Computed values

[HSE06-D3(BJ)//r2SCAN+rVV10] amorphous Si₃N₄ slab bearing 4.3 NH₂ and 4.3 NH per square nanometer of surface, etch step (*N)2(*NH)SiF + HF(g) → (*N)2SiF2 + *NH2 (HF breaking the Si-N back bond (to *NH), with a neighbouring group of the surface as the proton's relay), site: Si, initial bonds: F 1.61 Å, N 1.70 Å, N 1.78 Å, N 1.82 Å, bond broken: 1.70 Å, cell area: 1.16 nm² (remark: not checked against measurements; one patch of a glass that a learned potential made; one site of one small amorphous model; other bonds change too; the surface is metastable, as it has a lower form): reaction energy (from the separated reactants to the product, at the best site found) = 1.23 eV